DFT results

We ran r2SCAN+D3(BJ) on a sheet of ScOI (C2/m) (2 layers) and found that its cleavage energy E$_{cl}$ is 0.24 J/m².

We ran LDA on the Tl$_{Al}$ defect in Al1 C1 Ti3 (#166) (1 out of 7) and found that its density of states N(E) averaged over approximately E$_F$ ± 0.4 eV is 0.707 states/eV per atom.

When a (010)-oriented Al1 Fe2 Pt3 surface (#65) (film thickness 17.5 Å) is calculated with HSE06 (remark: doubtful: it includes the strain energy of another functional's geometry), the surface energy per unit area is 1.91 J/m².

When the Al$_{Fe}$ defect (site 3 of 3) in Co5 Fe3 Pd2 (#156) (11.1% Al-doped) is calculated with LDA (remark: doubtful: the cells may differ in a second way, such as a distortion that only some of them made, so their differences needn't come from the stated change), the density of states N(E) averaged over approximately E$_F$ ± 0.4 eV is 1.302 states/eV per atom, the spin polarization near E$_F$ is -43.44 %, the net spin magnetisation per cell is 45.28 Bohr magnetons and the highest spin magnetic moment among all atomic sites is 2.586 Bohr magnetons.

When the Sc$_{Y}$ defect in a sheet of C1 I2 Y2 (1 out of 14) is calculated with PET-OMat-S+D3(BJ) (machine-learned potential), the substitution energy E$_{sub}$ is 0.35 eV.

When a (11-20)-oriented As1 Cu1 Ge1 S1 surface (#160) (film thickness 7.6 Å) is calculated with HSE06, the calculated direct band gap is 1.396 eV.

When Ga1 Hg5 Mg2 Te8 (#1) (closely spaced dopants) is calculated with PBEsol (remark: doubtful), the net spin magnetisation per cell is 0.495 Bohr magnetons, the highest spin magnetic moment among all atomic sites is 0.056 Bohr magnetons and the E$_{int}$ of the pair (< 0 for attraction) is 0.512 eV.

When As5 Ba3 Hf3 P1 (#8) is calculated with r2SCAN, the density is 7.129 g/cm3, the average distance from each atom to its closest neighbor is 2.851 Å, the a-axis length is 7.034 Å, the b is 12.19 Å, the unit cell dimension c is 7.719 Å and the lattice angle β of the conventional cell is 107.7 °.

We ran r2SCAN on the Ag$_{Cu}$ defect in Au6 Cu1 V1 (#47) (1 out of 4) (remark: doubtful: the cells may be in different spin or electronic states, so their differences needn't come from the stated change) and found that its density of states N(E) averaged over approximately E$_F$ ± 0.4 eV is 0.577 states/eV per atom.

We ran HSE06 on a (11-20) slab of Ir2 O6 Y1 (around 10 Å in thickness, indices relative to the ordered structure's axes, outermost O exchanged for N) and found that its calculated band gap is 0.00 eV.

When the (100) surface of YFe4As2 (P42/mnm) (7.1 Å film) is calculated with MACE-MPA-0 (machine-learned potential), the surface energy per unit area is 1.35 J/m².

When Ti6Al7 (R-3m) is calculated with HSEsol, the density of states N(E) averaged over approximately E$_F$ ± 0.4 eV is 0.378 states/eV per atom.

We ran LDA on Al1 As3 Ga2 (#5) and found that its cell volume per atom is 22.1 Å3/atom.

When a neutral N vacancy (site 3 of 3) in K2FeCuC6N6 (P-1) (32-atom cell) is calculated with rev-vdW-DF2+U, the net spin magnetisation per cell is 0.999 Bohr magnetons and the highest spin magnetic moment among all atomic sites is 0.719 Bohr magnetons.

When the Fe$_{Mn}$ defect in Cr2 Mn1 O6 Sn1 (#146) (1 out of 4) is calculated with r2SCAN, the net spin magnetisation per cell is 5 Bohr magnetons and the highest spin magnetic moment among all atomic sites is 4.262 Bohr magnetons.

We ran PBEsol on the Mg$_{Li}$ defect in Bi1 Cl6 Li2 Tl1 (#148) (1 out of 6) and found that its substitution energy E$_{sub}$ is 0.87 eV.

We ran r2SCAN on the Mn$_{Fe}$ defect in langasite-type Sr$_3$Fe$_3$Si$_2$SbO$_{14}$ (1 out of 6) (remark: not the ground state) and found that its net spin magnetisation per cell is 29 Bohr magnetons and its highest spin magnetic moment among all atomic sites is 3.921 Bohr magnetons.

We ran HSE06 on Rh substituting for Zn in LiNbO3-type ZnTiO3 (R3c) (1 in 8) and found that its net spin magnetisation per cell is 1 Bohr magnetons.

We ran r2SCAN-L on Se substituting for N (site 5 of 5) in In4AlN5 (R3m) (1 in 15) and found that its calculated occupied-unoccupied gap is 0.000 eV.

When the Ta$_{Ge}$ defect in Ge3 Sc5 (#193) (1 out of 12) is calculated with r2SCAN+D3(BJ), the substitution energy E$_{sub}$ is 4.28 eV.

When a 2D slab of Bi3 Ga2 Sb1 Te9 (#8) (N = 2 layers) is calculated with HSE03 (remark: doubtful), the electron affinity (EA) is 4.60 eV.

When CaSnO3 (Cmcm) is calculated with optB86b-vdW, the calculated direct band gap is 2.760 eV.

We ran PET-MAD-S 1.6 (machine-learned potential) on Ta4VMo (P4/mmm) and found that its Voigt–Reuss–Hill shear modulus is 64.89 GPa, its modulus of elasticity (Hill average) is 171.4 GPa, its elastic stiffness constant C$_{11}$ is 249.2 GPa, its elastic stiffness constant C$_{12}$ is 117.0 GPa, its elastic stiffness constant C$_{13}$ is 116.0 GPa and its elastic stiffness constant C$_{33}$ is 240.9 GPa.

When the (111) surface of Rb2ReCl6 (Fm-3m) (17.2 Å film) is calculated with HSE06 (remark: not the ground state), the VBM depth below vacuum is 6.53 eV.